Computed values

epsilon-indium monoselenide, +3.6% uniaxial strain along [11-20], other dimensions held by rev-vdW-DF2 -> ΔE vs. the undeformed cell 6.566 meV per atom, uniaxial stress (+ tensile, − compressive) 1.895 GPa
C6H18AlCl3N2 (Pnma, #62) by optB88-vdW (remark: doubtful) -> hole effective mass (harmonic mean over directions) 3.128 m_0
Ta<sub>2</sub>GaSe<sub>2</sub> (R-3m, #166), +0.75% biaxial strain in the (0001) plane by r2SCAN+D3(BJ) -> lattice parameter a 3.286 Å, length of lattice vector c 31.45 Å, calculated density 9.984 g/cc, mean nearest-neighbor separation 2.588 Å, smallest first-neighbour distance of selenium 2.543 Å, longest Se–neighbour distance in the first coordination sphere 2.543 Å
Al<sub>6</sub>Te<sub>2</sub>Se<sub>3</sub>S (P3m1, #156), -1% biaxial strain in the (0001) plane by r2SCAN+D3(BJ) -> computed band gap 1.11 eV
Ti<sub>2</sub>MnNi<sub>2</sub>CoAl<sub>2</sub> (P-4m2, #115) by r2SCAN meta-GGA -> electronic density of states near the Fermi level (within about 0.2 eV) 0.577 states/eV per atom
Ta<sub>2</sub>MoCoIr<sub>2</sub>Si<sub>3</sub> (Amm2, #38) by GGA-PBEsol -> computed band gap 0.00 eV
CsNa<sub>2</sub>BiSe<sub>4</sub> (I-42m, #121) by HSE06 hybrid DFT -> mean atomic volume 35.3 Å^3/atom
Pb2RuTaO6 (P4/mmm), at 5 GPa by r2SCAN meta-GGA -> mean atomic volume 12.7 Å^3/atom
TiCo (Pm-3m), -2.4% uniaxial strain along [111] by WC (remark: doubtful) -> net magnetization 0.35 μB/atom
ordered Al<sub>0.75</sub>Ga<sub>0.25</sub>N (P3m1, #156) by r2SCAN meta-GGA -> mean atomic volume 10.7 Å^3/atom
Ti2TaAl3 (Cmmm) by PET-MAD-S 1.6 (machine-learned potential) -> enthalpy of formation -0.39 eV atom⁻¹
Rh<sub>4</sub>Zn<sub>3</sub>Bi (I4/mmm, #139) by r2SCAN meta-GGA -> mean atomic volume 14.6 Å^3/atom
ordered Hf<sub>0.75</sub>Ti<sub>0.25</sub>Fe<sub>2</sub> (R3m, #160), -0.75% biaxial strain in the (10-10) plane by r2SCAN meta-GGA (remark: doubtful) -> electronic density of states near the Fermi level (within about 0.4 eV) 0.510 states/eV per atom, electron spin polarization in an energy window around E<sub>F</sub> -5.23 %, highest spin moment of any atom 2.472 μ_B, ΔE vs. the undeformed cell 1.596 meV per atom, avg. in-plane stress (+ = tension) -2.460 GPa
HfNbCSi (R3m, #160) by MACE-MPA-0 (machine-learned potential) -> lowest zone-center optical phonon frequency (negative if imaginary) 123.4 cm⁻¹
MgZn4Se2Te3 (R3m) by MACE-MPA-0 (machine-learned potential) -> compression modulus 45 GPa
NbTi2Si3C6 (P3m1) by HSE06 hybrid DFT -> electronic density of states near the Fermi level (within about 0.4 eV) 0.195 states/eV per atom